First-principles data

formula  symmetry  theory  remark  result
AlCHf2 MAX phase  P63/mmc  DFT-PBEsol  -  mean atomic volume 16.3 A^3/atom
STe3Zn4  Pmm2  a search for surface states (r²SCAN+rVV10)  may differ on a face or cut of like energy  calculated extension of empty surface states into the gap from the conduction band edge 0.00 eV; calculated extent of occupied surface states into the band gap 0.00 eV; calculated part of the energy gap Eg taken up by surface states 0.00 eV